Calculated properties

crystal & space group & system & functional & remark & result \\
\hline
CuAu-type In₀.₅Ga₀.₅As & - & silver substituting for gallium, μ_tot(q = 0) = 0 μB, μ_tot(q = -1) = 1 μB & HISS & the spin is unsure; this method missed its lab check & transition level above valence band (0/-1) 0.19 eV; transition level below conduction band (0/-1) 0.76 eV \\
cubic ordered Mg₀.₇₅Cd₀.₂₅Te & No. 215 & sodium substituting for magnesium, ordered alloy & DD-RSH-CAM & spin-orbit coupling matters here, and is left out; a lower state may be missing; this method missed its lab check & transition level above valence band (+1/-1) 0.65 eV; transition level below conduction band (+1/-1) 2.70 eV \\
orthorhombic Sb2Se3 & Pnma & interstitial Zn & r2SCAN+rVV10 with HSE06 band edges & a lower state may be missing & transition level above valence band (+2/0) 0.86 eV; transition level below conduction band (+2/0) 0.55 eV \\
4H-SiC & No. 186 & carbon–aluminum defect pair (Cᵢ–Al_Si), lowest-energy configuration for each charge state & HSE & not checked against measurements & transition level above valence band (0/-1) 2.00 eV; pressure coefficient of the transition level's height above the valence band (0/-1) 2 meV/GPa; pressure coefficient of the transition level's depth below the conduction band (0/-1) 0 meV/GPa \\
added iridium atom in amorphous SiOₓ at x = 1.5 & - & ground-state site in each structural model, averaged over models & r²SCAN & not checked against measurements; the glass is a bond-switching model & transition level above valence band (+1/0) 0.95 eV; transition level above valence band (0/-1) 1.66 eV \\
added Zn atom in a-SrTiO₃ & - & ground-state site in each structural model, averaged over models & PBEsol on r2SCAN geometries & not checked against measurements; a learned potential made the glass; a charge between them is left out, as it didn't stay on the guest & transition level above valence band (+2/0) 2.73 eV \\
HfO2 & Pca21 & N on O's site next to Y on Hf's site, in its lowest form at each charge & HSE & not checked against measurements & transition level above valence band (+2/+1) 1.79 eV; pressure coefficient of the transition level's height above the valence band (+2/+1) -2 meV/GPa; pressure coefficient of the transition level's depth below the conduction band (+2/+1) 11 meV/GPa \\
rhombohedral BaTiO₃ & No. 160 & beryllium substituting for titanium & DD-RSH-CAM & - & transition level above valence band (+2/+1) 1.51 eV; transition level below conduction band (+2/+1) 3.68 eV \\
HfZrO4 & Pc & Y on Zr's site, net spin 1 μB at charge 0 and 0 μB at charge -1 & HISS & the same atoms are lower as another defect; the host itself traps this carrier about as well; this method missed its lab check & transition level above valence band (0/-1) 1.08 eV; transition level below conduction band (0/-1) 5.41 eV \\
added Zn atom in a-La₂O₃ & - & ground-state site in each structural model, averaged over models & r2SCAN+rVV10 on r2SCAN geometries & not checked against measurements; a learned potential made the glass; charge or spin leaves the guest in some cells & transition level above valence band (+2/0) 2.64 eV \\
ferroelectric LiTaO₃ & No. 161 & vanadium substituting for lithium & HSE & less sure for a partly filled d or f shell; the host's gap is unsure; this method missed its lab check & transition level above valence band (+4/+3) 1.86 eV; transition level below conduction band (+4/+3) 3.57 eV; transition level above valence band (+3/+2) 2.53 eV; transition level below conduction band (+3/+2) 2.90 eV; transition level above valence band (+2/+1) 3.83 eV; transition level below conduction band (+2/+1) 1.60 eV \\
Ta_Hf–V_S complex in free-standing monolayer 1T-HfS₂ & - & - & r2SCAN+rVV10 & such values missed their lab check & transition level above valence band (+2/+1) 0.86 eV; transition level below conduction band (+2/+1) 0.77 eV; transition level relative to the vacuum level (+2/+1) -5.85 eV; transition level above valence band (+1/0) 1.31 eV; transition level below conduction band (+1/0) 0.31 eV; transition level relative to the vacuum level (+1/0) -5.39 eV \\
wurtzite AlN & P63mc & Hf on Al's site, net spin 1 μB at charge 0 and 2 μB at charge -1 & HISS & the spin is unsure; this method missed its lab check & transition level above valence band (0/-1) 6.01 eV; transition level below conduction band (0/-1) 0.61 eV \\
zinc-blende GaP & - & tantalum substituting for gallium, μ_tot(q = 0) = 2 μB, μ_tot(q = -1) = 1 μB & r²SCAN & the spin is unsure; this method missed its lab check & transition level above valence band (0/-1) 1.82 eV; transition level below conduction band (0/-1) 0.02 eV \\
corundum (Al₂O₃) & - & cobalt substituting for aluminum, total spin moment of 2 μB in the 0 charge state and 3 μB in the -1 charge state, with a metastable structure in the 0 charge state & r²SCAN & a lower electronic state was found; this method missed its lab check & transition level above valence band (0/-1) 2.30 eV; transition level below conduction band (0/-1) 4.85 eV \\
alpha-quartz SiO₂ & - & carbon–carbon defect pair (C_Si–C_O), lowest-energy configuration for each charge state & HSE & not checked against measurements & transition level above valence band (+1/0) 3.31 eV \\
GaAl3P4 & P-43m & C on Al's site, an ordered alloy & G0W0@r2SCAN + r2SCAN relaxation energies & a charge may not be stable; not converged with the cell's size; not checked against measurements & transition level above valence band (+1/0) 1.86 eV; transition level above valence band (0/-1) 1.97 eV \\
tetragonal ordered Mg₀.₅Zn₀.₅Se & No. 115 & iron interstitial, ordered alloy & r2SCAN+rVV10 with HSE06 band edges & a lower state may be missing; less sure for a partly filled d or f shell; a charge may not be stable; an unsure finite-size correction; the host's gap may be too narrow & transition level above valence band (+3/+2) 0.10 eV; transition level below conduction band (+3/+2) 2.84 eV \\
monoclinic BiSbTe₃ & No. 10 & silicon substituting for antimony, ordered alloy & DD-RSH-CAM & an unsure finite-size correction; spin-orbit coupling matters here, and is left out; a charge may not be stable; this method missed its lab check & transition level above valence band (+1/-1) 0.01 eV; transition level below conduction band (+1/-1) 0.46 eV \\
tetragonal ordered Ga₀.₅Al₀.₅Sb & No. 115 & carbon interstitial, ordered alloy & r2SCAN+rVV10 with HSE06 band edges & a lower state may be missing; spin-orbit coupling matters here, and is left out; a charge may not be stable & transition level above valence band (0/-1) 0.90 eV; transition level below conduction band (0/-1) 0.19 eV \\
monoclinic As₂Se₃ & No. 12 & cobalt interstitial & HSE & a lower state may be missing; less sure for a partly filled d or f shell; a charge may not be stable; this method missed its lab check & transition level above valence band (+1/0) 0.91 eV; transition level below conduction band (+1/0) 0.11 eV; transition level above valence band (0/-1) 0.98 eV; transition level below conduction band (0/-1) 0.04 eV \\
added W atom in a-Zr₂Al₂O₇ & - & ground-state site in each structural model, averaged over models & PBEsol on r2SCAN geometries & not checked against measurements; a learned potential made the glass & transition level above valence band (+6/+5) 1.75 eV; transition level above valence band (+5/+3) 1.99 eV; transition level above valence band (+3/+2) 2.28 eV; transition level above valence band (+2/+1) 2.66 eV \\
monoclinic InGaZnO₄ & No. 10 & oxygen–oxygen defect pair (Oᵢ–Oᵢ), ordered-cation model, N↑ − N↓ equivalent to 0 μB at q = +2 and 1 μB at q = +1, q = +2 not in its lowest-energy configuration but a metastable one & DD-r2SCAN & one charge is never the lowest (negative U); the pair isn't bound at some charges & transition level above valence band (+2/+1) 0.60 eV; transition level below conduction band (+2/+1) 3.48 eV \\
wurtzite GaN & No. 186 & manganese–boron defect pair (Mn_Ga–B_Ga), lowest-energy configuration for each charge state & DD-r2SCAN & not checked against measurements & transition level above valence band (+1/0) 1.08 eV; pressure coefficient of the transition level's height above the valence band (+1/0) 10 meV/GPa; pressure coefficient of the transition level's depth below the conduction band (+1/0) 28 meV/GPa \\